Simulation summary

Cu2BeGeS4 (space group I-4, No. 82) | DFT-r2SCAN | bulk modulus 89 GPa
Mn4N3 (space group I4/mmm, No. 139) | DFT-r2SCAN | largest atomic moment 3.33 μB | magnetisation 0.13 T | size of the spin polarisation at Fermi level 47 % | lead of parallel spins over the best other order -198 meV per magnetic atom
Mg3MoN4 (space group I-42m, No. 121) | DFT-r2SCAN | volume 12.8 Å³ per atom
BaY2F8 (space group I222, No. 23) | DFT-r2SCAN | shear modulus 33 GPa | Young's modulus 88 GPa
Al2SnO5 (space group Pnnm) | DFT-r2SCAN | magnetic moment 0.00 μB per atom
Zr3NbC4 (space group R-3m, No. 166) | DFT-r2SCAN | mean linear thermal expansion at 300 K in the full quasi-harmonic approximation by r2SCAN 6.4 10⁻⁶/K | share of the positive part of the expansion at 300 K that modes with a negative Grüneisen parameter cancel, by r2SCAN 0.00 %
TaNi9Sb2 (space group P4/mmm, No. 123) | derived from the RPA on the volume (on r2SCAN's orbitals) | density by the RPA 10.41 g/cm³
Ba2Ti11O24 (space group P1, No. 1) | r2SCAN+U | shear modulus 52 GPa | Young's modulus 138 GPa
AgHg2InSe4 (space group I-42m, No. 121), start: HSE06 | G₀W₀@HSE06 with spin-orbit coupling | margin of the class by G0W0 0.37 eV | inversion energy by G0W0 (negative if inverted) 0.37 eV
TiMo3N4 (space group Pm-3m, No. 221) | DFT-r2SCAN | density 8.07 g/cm³ | cohesive energy 5.68 eV/atom | states at Fermi level 0.55 per eV per atom
half-Heusler LiMgSb | r2SCAN+rVV10 | formation energy -0.69 eV per atom
Fe5Co (space group Cmmm), (001) surface | DFT-r2SCAN | surface energy 2.63 J/m²
VO (space group Pmmn) | spin-polarised G₀W₀@HSE06 | margin from the conduction edge up to the lowest empty d level by G0W0 from HSE06 0.43 eV
Dy5Ni2Sb (space group I4/mcm, No. 140) | PBEsol+DMFT at 600 K with a fixed double counting, paramagnetic (remark: 4f levels left out; 4f moments left out) | paramagnet's gap by DMFT 0.0 eV | mass enhancement by DMFT 1.05 | electronic heat capacity coefficient γ by DMFT, per formula unit 17.1 mJ/(mol K²) | largest instantaneous local moment along one axis by DMFT 1.03 μB | paramagnet's largest lasting local moment along one axis by DMFT 0.05 μB
Al2IrO6(01-11) (space group P321, No. 150) | DFT-r2SCAN (remark: may be polar) | surface energy 1.20 J/m²
InAl2As3 (space group Cc) | DFT-r2SCAN | bulk modulus 69 GPa